With HSE, we obtain for CdCl2-type cobaltous chloride (space group R-3m, #166) a maximum local spin moment of 2.676 Bohr magnetons. In experiments on it, the ordered moment is 3.1 μB (rhombohedral, for Co, neutron diffraction).
With BEEF-vdW, we obtain for FrMnCl3 (space group P63/mmc) a maximum local spin moment of 4.469 Bohr magnetons.
With PBEsol+SOC, we obtain for an ultrathin sheet of vanadium(IV) selenide a maximum local spin moment of 0.980 Bohr magnetons and a max. abs. orbital moment on a single atom of 0.003 Bohr magnetons.
With HSE, we obtain for dirubidium chromium tetrachloride (space group I4/mmm, #139) a maximum local spin moment of 3.638 Bohr magnetons. When Rb2CrCl4 (I4/mmm) is measured, the ordered moment is 3.8 μB (K2NiF4 type, for Cr, 4.3 K, neutron scattering).
Calculations on rubidium nickel tribromide(11-20) surface (space group P6_3/mmc, #194) (film thickness 10.9 Å) with GGA-PBEsol (remark: not the ground state) yield a maximum local spin moment of 1.371 Bohr magnetons.
With GGA-PBEsol, we obtain for Li4NbFe3O12 (space group P2, #3) (remark: not the ground state) a maximum local spin moment of 2.135 Bohr magnetons.
With HSE, we obtain for the (11-20) surface of RuTlF6 (space group R-3m) (3.8 Å film) a maximum local spin moment of 2.276 Bohr magnetons.
With HSE, we obtain for Ba2CoB2O6(100) surface (space group C2/m, #12) (film thickness 8.3 Å) (remark: not the ground state) a maximum local spin moment of 2.690 Bohr magnetons.
Calculations on La3CoGaS7 (space group P6_3, #173) with TASK yield a maximum local spin moment of 2.527 Bohr magnetons.
Calculations on Fe substituting for Pt (site 3 of 5) in Rh3Pt12Cu (space group P4/mmm) (4.17% Fe) with r²SCAN yield a maximum local spin moment of 3.552 Bohr magnetons.
Calculations on the (110) surface of TiMnRhGe (space group F-43m) (12.6 Å film) with rev-vdW-DF2 yield a maximum local spin moment of 2.657 Bohr magnetons.
With optB88-vdW, we obtain for CrCoTe2Br2 (space group P-1, #2) a maximum local spin moment of 3.081 Bohr magnetons.
With r²SCAN, we obtain for LiHoSe2 (space group R-3m, #166) a maximum local spin moment of 3.922 Bohr magnetons.
Calculations on V2WMoTe8 (space group P3m1, #156) with vdW-DF-cx (remark: doubtful: the moment doesn't fit the electron count, so bands are partly filled on this k-mesh) yield a maximum local spin moment of 1.119 Bohr magnetons.
Calculations on the point defect Hf_Ca in scheelite-type calcium molybdenum oxide (space group I4_1/a, #88) (1 in every 4 substituted) with HSE (remark: doubtful: the result may have an error that comes from the set-up or the analysis) yield a maximum local spin moment of 0.505 Bohr magnetons.
With BEEF-vdW, we obtain for Fr2MoOCl5(100) surface (space group I4mm, #107) (film thickness 14.5 Å) a maximum local spin moment of 0.832 Bohr magnetons.
Calculations on Rb5CoTeO2 (space group P4/mmm) with LDA yield a maximum local spin moment of 1.683 Bohr magnetons.
With HSEsol, we obtain for M-type gadolinium orthotantalate (space group C2/c, #15) a maximum local spin moment of 6.936 Bohr magnetons.
Calculations on LiCrSe2(11-20) surface (space group R-3m, #166) (film thickness 7.3 Å) with r²SCAN yield a maximum local spin moment of 3.106 Bohr magnetons.
With TM, we obtain for SrCuCrS3 (space group P2_1/m, #11) a maximum local spin moment of 2.897 Bohr magnetons.
With HISS, we obtain for Fe2CoCuN (space group P4/mmm, #123) a maximum local spin moment of 2.715 Bohr magnetons.
With HLE16, we obtain for RbGdO2 (space group R-3m, #166) a maximum local spin moment of 6.627 Bohr magnetons.
With GGA-PBEsol, we obtain for Ca2Mn2O2SSe (space group P1) (remark: doubtful: it relaxed to a cell whose proportions differ from the given one's by over 8%) a maximum local spin moment of 3.495 Bohr magnetons.
Calculations on Sr substituting for Rb (next to 3 Bi and 6 K) in Rb2K4SbBi (space group P-6m2) (12.5% Sr) with HSE yield a maximum local spin moment of 0.012 Bohr magnetons.